Simulation summary

scalar-relativistic r²SCAN run on single gas-phase pair of neutral As and Ba atoms, b = 0 trajectory on the lowest electronic state found, as a function of relative translational energy (remark: not checked against measurements) finished: distance of closest approach (at 1000 eV) = 0.676 Å, distance of closest approach (at 3000 eV) = 0.4758 Å
scalar-relativistic Hartree-Fock run on an isolated pair of neutral P and Y atoms, lowest electronic state found, head-on collision, by centre-of-mass energy (remark: not checked against measurements) finished: distance of closest approach (at 1000 eV) = 0.525 Å, distance of closest approach (at 3000 eV) = 0.3492 Å
scalar-relativistic r²SCAN run on single gas-phase pair of neutral Ge and Cs atoms, b = 0 trajectory on the lowest electronic state found, as a function of relative translational energy (remark: not checked against measurements) finished: distance of closest approach (at 1000 eV) = 0.666 Å, distance of closest approach (at 3000 eV) = 0.4705 Å
scalar-relativistic r²SCAN run on single gas-phase pair of neutral Ti and Cs atoms, b = 0 trajectory on the lowest electronic state found, as a function of relative translational energy (remark: not checked against measurements; r2SCAN's free Ti atom has a configuration that isn't the lowest in CCSD(T)) finished: distance of closest approach (at 1 eV) = 2.295 Å, distance of closest approach (at 3 eV) = 2.059 Å, distance of closest approach (at 10 eV) = 1.766 Å, distance of closest approach (at 30 eV) = 1.477 Å, distance of closest approach (at 100 eV) = 1.151 Å
scalar-relativistic ωB97M-V run on single gas-phase pair of neutral Sb and Xe atoms, b = 0 trajectory on the lowest electronic state found, as a function of relative translational energy (remark: not checked against measurements) finished: distance of closest approach (at 1000 eV) = 0.747 Å, distance of closest approach (at 3000 eV) = 0.535 Å
scalar-relativistic ωB97M-V run on single gas-phase pair of neutral In and Bi atoms, b = 0 trajectory on the lowest electronic state found, as a function of relative translational energy (remark: not checked against measurements) finished: distance of closest approach (at 300 eV) = 1.040 Å, distance of closest approach (at 1000 eV) = 0.778 Å, distance of closest approach (at 3000 eV) = 0.571 Å
scalar-relativistic ωB97M-V run on single gas-phase pair of neutral Cr and Rb atoms, b = 0 trajectory on the lowest electronic state found, as a function of relative translational energy (remark: not checked against measurements) finished: distance of closest approach (at 1000 eV) = 0.570 Å, distance of closest approach (at 3000 eV) = 0.393 Å
scalar-relativistic CCSD(T) run on single gas-phase pair of neutral Mn and Lu atoms, b = 0 trajectory on the lowest electronic state found, as a function of relative translational energy (remark: not checked against measurements; less sure, as one determinant describes the pair poorly) finished: distance of closest approach (at 3 eV) = 1.816 Å, distance of closest approach (at 10 eV) = 1.517 Å